Simulation summary

- ordered Cd0.5Hg0.5S, (100) surface slab, about 10 Å thick ({110} on the underlying cubic axes), with Se for the outermost S: TASK electron affinity 3.9 eV
- Zn2In2O5 [R3m], (11-20) surface, 5.2 Å film: HSEsol+SOC electron affinity 4.1 eV
- ordered Ge0.75Si0.25 [Pmm2, #25], (010) facet, 13.0 Å film, hydrogen-capped: LDA electron affinity 3.3 eV
- Cl2 Cu1 Li4 N1 [Immm, #71], (100) facet, 9.0 Å film: HSE06 electron affinity 2.8 eV
- Ir1 K1 S2 [P-3m1, #164], (11-20) facet, 7.3 Å film: MS-PBEl electron affinity 2.7 eV
- InGaB2As4 [P1], (010) surface, 9.2 Å film: r²SCAN electron affinity 4.5 eV
- As3 Bi1 Se6 [P2_1/m, #11], (010) facet, 7.7 Å film: EV93 electron affinity 4.1 eV
- ordered Sr0.8Ca0.2S [I4/mmm, #139], (100) facet, 6.3 Å film: r2SCAN+rVV10 electron affinity 2.3 eV
- Ge5 Si1 [P2_1, #4], (100) facet, 11.8 Å film, hydrogen-capped: BLYP electron affinity 3.7 eV
- As1 Ir1 Te1 [P2_13, #198], (001) facet, 6.2 Å film: HISS electron affinity 4.3 eV
- Pb6 Se5 Te1 [C2/m, #12], (010) facet, 19.6 Å film: LDA electron affinity 4.4 eV
- F6 Pb2 Sr1 [Immm, #71], (100) facet, 8.3 Å film: HSE06 electron affinity 1.2 eV
- Pd1 Pt2 Se6 [P-31m, #162], 2D slab, 2 layers: r2SCAN+rVV10 electron affinity 4.9 eV
- trirutile NiSb2O6, (100) facet, 7.0 Å film: HSE06 electron affinity 6.0 eV
- In4P2AsSb [P3m1], (11-20) surface, 4.3 Å film: HISS electron affinity 3.4 eV
- Cr1 H6 K2 Na1 [Fm-3m, #225], (110) facet, 5.7 Å film: HSE06 electron affinity 1.6 eV
- LaRuSbO6 [P312], (11-20) surface, 10.5 Å film: N12 electron affinity 4.6 eV
- Cd1 F2 [P4_2/mnm, #136], (110) facet, 10.8 Å film: HSEsol+SOC electron affinity 4.9 eV [measured: Cd1 F2 (fluorite, Fm-3m): electron affinity 4 eV (single crystal, photoemission yield)]
- B1 F6 K2 [Cm, #8], (010) facet, 10.4 Å film: r²SCAN electron affinity 6.9 eV
- Cd2 Cs2 Po2 S1 [C2/m, #12], (010) facet, 4.7 Å film: BLYP electron affinity 2.1 eV
- Bi1 Ir2 O6 [P-31m, #162], (11-20) facet, 5.3 Å film: HISS (remark: not the ground state; doubtful) electron affinity 5.9 eV
- CdCl2, sheet: HSE06 electron affinity 3.7 eV
- Pb4 Sn1 Te5 [I4/mmm, #139], (110) facet, 9.6 Å film: HSE06 electron affinity 3.5 eV
- Ga2AlAs3 [Cc], (010) surface, 10.4 Å film: r²SCAN electron affinity 3.7 eV